Compound; Symmetry; System; Method; Remark; Strontium-87 Fermi-contact hyperfine coupling [MHz]; Dipolar hyperfine coupling constant T of ⁸⁷Sr (A∥ = a_iso + 2T) [MHz]
o-hafnium dioxide; Pca2₁; defect pair of a strontium substitutional on hafnium and a strontium substitutional on hafnium, charge -1, spin 1/2, about C1 symmetry, nucleus: Sr with 8 O at 2.31 to 3.12 Å, part of the defect, 3.35 Å from the atom with the most spin; PBEsol on HSE06 geometries; "the electron may be partly the host's own; the isotropic part lacks core polarization"; 0.10; -0.05